At the DFT-PBEsol level, a single W adatom at a close-packed step of Al(100) (remark: the same calculation in r2SCAN+rVV10 missed its lab check on metal adatoms; the adatom is metastable, as it's lower once it enters or rearranges the surface) shows an adatom binding energy at the foot of the step, relative to the free atom (negative if bound) of -6.207 eV.
According to DFT-PBEsol, a single Ta adatom at an A step (with a square microfacet) of Pt(111) (remark: the same calculation in r2SCAN+rVV10 missed its lab check on metal adatoms; the adatom is metastable, as it's lower once it enters or rearranges the surface) has an adatom binding energy at the foot of the step, relative to the free atom (negative if bound) of -10.366 eV.
According to RPBE, a lone Pt adatom at a square-microfaceted A step on Pd(111) (remark: the same calculation in r2SCAN+rVV10 missed its lab check on metal adatoms; the adatom is metastable, as it's lower once it enters or rearranges the surface; the slab's magnetism may be an artefact) has an adatom binding energy at the foot of the step, relative to the free atom (negative if bound) of -4.253 eV.
At the RPBE level, a lone Zn adatom at a square-microfaceted A step on Hf(0001) (remark: the same calculation in r2SCAN+rVV10 missed its lab check on metal adatoms; the slab's magnetism may be an artefact) shows an adatom binding energy at the foot of the step, relative to the free atom (negative if bound) of -1.540 eV.